DFT results

According to BLYP, monoclinic VTaZrSi6 in P2 has an average DOS within approximately ±0.2 eV of the Fermi level of 0.297 states/eV per atom. At the GGA-PBEsol level, WZr3C4 in Amm2 shows a frequency of the lowest Γ-point optical mode (negative values denote imaginary frequencies) of 89.21 cm⁻¹. According to mBEEF, ScZnGaSi in Pmmm (on the lattice of ScZnGaAl) has an average DOS within approximately ±0.2 eV of the Fermi level of 0.434 states/eV per atom. In the lab, AlP (F-43m) shows a band gap of 2.45 eV (300 K, indirect). According to r²SCAN50, wurtzite AlP has a computed band gap of 4.89 eV.